DFT results

FeRu4Si (#187) by LDA → gain of a non-collinear order over the lowest collinear one 11.2 meV per magnetic atom, gain of a non-collinear order with the crystal held 10.3 meV per magnetic atom, gain of a non-coplanar order over the lowest flat or collinear one 0.0 meV per magnetic atom, gain of the lowest order found, collinear or not, over the try's own 11.2 meV per magnetic atom, angle between the nearest spins that lie on no one line 120 °, net moment per magnetic atom with spins free to turn 0.00 μB